{"compound": "MoP", "space_group": "P-6m2, hexagonal", "system": "silver diffusion via vacancies, occupying the Mo lattice site, associated with a missing Mo atom", "method": "optB86b-vdW on r²SCAN geometries", "remark": "the same calculation in r2SCAN missed its lab check; a structure wasn't relaxed in its final electronic state", "activation energy of diffusion at a fixed vacancy concentration [eV]": 3.68}
{"compound": "Ta2C", "space_group": "P-3m1, trigonal", "system": "gold diffusion via vacancies, occupying the Ta lattice site, associated with a missing Ta atom", "method": "r²SCAN", "remark": "this method missed its lab check", "activation energy of diffusion at a fixed vacancy concentration [eV]": 2.32}
{"compound": "Ta2AlC", "space_group": "P63/mmc, hexagonal", "system": "magnesium diffusion via vacancies, occupying the Al lattice site, associated with a missing Al atom", "method": "optB86b-vdW on r²SCAN geometries", "remark": "the same calculation in r2SCAN missed its lab check", "activation energy of diffusion at a fixed vacancy concentration [eV]": 0.87}
{"compound": "TiC", "space_group": "Fm-3m, cubic", "system": "iridium diffusion via vacancies, occupying the Ti lattice site, associated with a missing Ti atom", "method": "r²SCAN", "remark": "this method missed its lab check", "activation energy of diffusion at a fixed vacancy concentration [eV]": 5.81}
{"compound": "HfN", "space_group": "Fm-3m, cubic", "system": "cadmium diffusion via vacancies, occupying the N lattice site, associated with a missing N atom", "method": "optB86b-vdW on r²SCAN geometries", "remark": "the same calculation in r2SCAN missed its lab check", "activation energy of diffusion at a fixed vacancy concentration [eV]": 2.95}
{"compound": "Ti2CN", "space_group": "I41/amd, tetragonal", "system": "zirconium diffusion via vacancies, atomically ordered alloy, impurity substituting for titanium and paired with a vacant titanium site", "method": "RPBE on r²SCAN geometries", "remark": "the same calculation in r2SCAN missed its lab check", "activation energy of diffusion at a fixed vacancy concentration [eV]": 4.22}
{"compound": "HfC", "space_group": "Fm-3m, cubic", "system": "palladium diffusion via vacancies, occupying the Hf lattice site, associated with a missing Hf atom", "method": "r²SCAN", "remark": "this method missed its lab check; a lower path may be missing", "activation energy of diffusion at a fixed vacancy concentration [eV]": 3.66}
{"compound": "Mo3Si", "space_group": "Pm-3n, cubic", "system": "tin diffusion via vacancies, occupying the Mo lattice site, associated with a missing Mo atom", "method": "r²SCAN", "remark": "this method missed its lab check; an upper bound", "activation energy of diffusion at a fixed vacancy concentration [eV]": 1.92}
{"compound": "IrSi", "space_group": "Pnma, orthorhombic", "system": "vanadium diffusion via vacancies, replacing iridium, paired with an iridium vacancy, b the shortest and c the longest axis", "method": "PBEsol on r²SCAN geometries", "remark": "the same calculation in r2SCAN missed its lab check; an upper bound", "activation energy of diffusion at a fixed vacancy concentration [eV]": 3.01}
{"compound": "NbAl3", "space_group": "I4/mmm, tetragonal", "system": "nickel diffusion via vacancies, occupying the Al lattice site, associated with a missing Al atom", "method": "RPBE on r²SCAN geometries", "remark": "the same calculation in r2SCAN missed its lab check", "activation energy of diffusion at a fixed vacancy concentration [eV]": 1.88}
{"compound": "PtAl2", "space_group": "Fm-3m, cubic", "system": "zirconium diffusion via vacancies, occupying the Al lattice site, associated with a missing Al atom", "method": "optB86b-vdW on r²SCAN geometries", "remark": "the same calculation in r2SCAN missed its lab check", "activation energy of diffusion at a fixed vacancy concentration [eV]": 0.76}
{"compound": "RuSi", "space_group": "Pm-3m, cubic", "system": "rhenium diffusion via vacancies, occupying the Ru lattice site, associated with a missing Ru atom", "method": "optB86b-vdW on r²SCAN geometries", "remark": "the same calculation in r2SCAN missed its lab check", "activation energy of diffusion at a fixed vacancy concentration [eV]": 4.28}
{"compound": "Ti3SiC2", "space_group": "P63/mmc", "system": "Ir migration by the vacancy mechanism, on Si's site, paired with a vacancy of Si", "method": "RPBE on r²SCAN geometries", "remark": "the same calculation in r2SCAN missed its lab check", "activation energy of diffusion at a fixed vacancy concentration [eV]": 0.64}
{"compound": "Pd2Si", "space_group": "P-62m, hexagonal", "system": "iridium diffusion via vacancies, occupying the Pd lattice site, associated with a missing Pd atom", "method": "optB86b-vdW on r²SCAN geometries", "remark": "the same calculation in r2SCAN missed its lab check", "activation energy of diffusion at a fixed vacancy concentration [eV]": 1.24}
{"compound": "Mo2C", "space_group": "Pbcn, orthorhombic", "system": "lithium diffusion via vacancies, substituting for Mo, with an Mo vacancy partner, cell setting a < c < b", "method": "optB86b-vdW on r²SCAN geometries", "remark": "the same calculation in r2SCAN missed its lab check", "activation energy of diffusion at a fixed vacancy concentration [eV]": 2.59}
{"compound": "NbC", "space_group": "Fm-3m, cubic", "system": "gold diffusion via vacancies, occupying the C lattice site, associated with a missing C atom", "method": "r²SCAN", "remark": "this method missed its lab check", "activation energy of diffusion at a fixed vacancy concentration [eV]": 3.38}
{"compound": "TaB2", "space_group": "P6/mmm, hexagonal", "system": "cadmium diffusion via vacancies, occupying the Ta lattice site, associated with a missing Ta atom", "method": "PBEsol on r²SCAN geometries", "remark": "the same calculation in r2SCAN missed its lab check; a structure wasn't relaxed in its final electronic state", "activation energy of diffusion at a fixed vacancy concentration [eV]": 6.21}
{"compound": "Ti2N", "space_group": "P42/mnm, tetragonal", "system": "cadmium diffusion via vacancies, occupying the Ti lattice site, associated with a missing Ti atom", "method": "RPBE on r²SCAN geometries", "remark": "the same calculation in r2SCAN missed its lab check", "activation energy of diffusion at a fixed vacancy concentration [eV]": 1.26}
{"compound": "NbB2", "space_group": "P6/mmm, hexagonal", "system": "gallium diffusion via vacancies, occupying the Nb lattice site, associated with a missing Nb atom", "method": "RPBE on r²SCAN geometries", "remark": "the same calculation in r2SCAN missed its lab check", "activation energy of diffusion at a fixed vacancy concentration [eV]": 4.13}
{"compound": "NbN", "space_group": "P-6m2, hexagonal", "system": "indium diffusion via vacancies, occupying the Nb lattice site, associated with a missing Nb atom", "method": "PBEsol on r²SCAN geometries", "remark": "the same calculation in r2SCAN missed its lab check", "activation energy of diffusion at a fixed vacancy concentration [eV]": 2.67}